Calculations on Ag3NbSe3Te (R3m) with MGGAC yield a hole mass (harmonic mean over directions) of 0.651 m_e.